Simulation summary

IrAgCu₃ (Cm) by HSE12s (remark: without LO-TO splitting) → highest phonon wavenumber at q = 0 (without LO–TO splitting) 226 cm-1
Pb₃SnS₄ (R3̄m), -1.2% biaxial strain in the (0001) plane by SevenNet-0 (machine-learned potential) → atomic volume 26.3 Å3/atom
InGa₂AlSb₄ (Amm2), -2% biaxial strain in the (100) plane by MACE-MPA-0 (machine-learned potential) → lowest zone-center optical phonon frequency (negative if imaginary) 39.68 cm-1
TlBi (P4/mmm) by HSE06 hybrid DFT (remark: doubtful: it includes the strain energy of another functional's geometry) → formation energy per atom 0.02 eV atom⁻¹
Ta₂W₃Ti₂ (R3̄m), on the lattice of Ta2W3Mo2 by r2SCAN meta-GGA → bulk resistivity at room temperature 34.0 μΩ·cm
PbSiO₃ (Pm3̄m), -4.5% biaxial strain in the (001) plane, other dimensions held by r2SCAN meta-GGA → mean nearest-neighbor separation 1.935 angstrom, distance from silicon to the closest atom in its first coordination shell 1.772 angstrom, maximum first-shell bond length around silicon 1.855 angstrom
BeCd₃SeTe₃ (P3m1) by r2SCAN50+SOC → calculated band-gap energy 3.34 eV
CdZn3Se4 (R3m), +1.2% biaxial strain in the (11-20) plane by r2SCAN meta-GGA → lowest zone-center optical phonon frequency (negative if imaginary) 34.56 cm-1
MgGeS₂ (P6₃mc) by DFT-LDA (remark: without LO-TO splitting) → highest phonon wavenumber at q = 0 (without LO–TO splitting) 415 cm-1
Sr₂InBiO₆ (C2/m) by r2SCAN meta-GGA → lowest zone-center optical phonon frequency (negative if imaginary) 67.81 cm-1, one-third of the trace of the high-frequency dielectric tensor 4.766, polarization-averaged long-wavelength refractive index 2.183
La₂ZnAl₃ (R3̄m), on the lattice of Sc2ZnAl3 by r2SCAN meta-GGA → DOS within ~0.2 eV of EF 0.368 states/eV per atom
TaNi₂ (Cmmm) by BEEF-vdW → DOS within ~0.4 eV of EF 1.192 states/eV per atom
Ba3SnO4 (I4/mmm) by GAM → DOS within ~0.2 eV of EF 0.447 states/eV per atom
ZnGa₂S₂Te₂ (C2) by HSE06 hybrid DFT → lowest zone-center optical phonon frequency (negative if imaginary) 68.16 cm-1
Cu₃In (I4/mmm) by HSE06 hybrid DFT → calculated band-gap energy 0.00 eV
CrNi₄ (I4/m) by r2SCAN meta-GGA (remark: without LO-TO splitting) → highest phonon wavenumber at q = 0 (without LO–TO splitting) 290 cm-1
Sn2SSeTe2 (P3m1) by DFT-LDA → DOS within ~0.2 eV of EF 0.300 states/eV per atom
As₂Se₃ (C2/m), -0.5% uniaxial strain along [010] by HSE06+D3(BJ) → calculated band-gap energy 1.00 eV [observed: unstrained As2Se3 (amorphous): optical gap = 1.76 eV (Tauc plot)]
rocksalt AlP by rSCAN → DOS within ~0.2 eV of EF 0.289 states/eV per atom, average Fermi velocity 6.308 10⁵ m/s
Sr₂AuCuAs₂ (P6̄m2) by HSE06 hybrid DFT → B0 60 GPa
Nb₂VMo (Fm3̄m) by RPA@r2SCAN → formation energy per atom -0.05 eV atom⁻¹
Pb₃HgSe₃Te (R3m) by optB88-vdW → electron band mass 0.18 m_e
ScHfRuNi (F4̄3m) by HSE06 hybrid DFT → DOS within ~0.2 eV of EF 0.555 states/eV per atom, average Fermi velocity 5.470 10⁵ m/s
Rh7Ga (Fm-3m) by PET-OMat-S (machine-learned potential) → atomic volume 14.0 Å3/atom